First-principles data

compound	symmetry	method	remark	result
EuAl2S4	Cccm, orthorhombic	DFT (r2SCAN)	-	Eu 5d orbital occupancy per atom 1.2; Eu 4f orbital occupancy per atom 7.0; band center ε_4f − E_VBM of occupied Eu states -0.06 eV; Al 3p orbital occupancy per atom 1.6; S 3p orbital occupancy per atom 4.7; band center ε_3p − E_VBM of occupied S states -4.50 eV
NbV2Sb	Ama2, orthorhombic	DFT (r2SCAN)	With all its spins parallel, the crystal lies 1.7 meV per spin above this order in r2SCAN, which is far less than in the model. So its spins don't follow the model, and none of these values can be relied on	paramagnetic Curie–Weiss temperature -25 K
Sc3Ni2In3	P-62m	DFT (r2SCAN)	-	Re(ε) at 633 nm -0.87; ε″(633 nm) 16
ZrIr2Zn	P4/mmm, tetragonal	DFT (r2SCAN)	-	interband contribution to ε_2 at 3 eV 29; interband contribution to ε_2 at 5 eV 13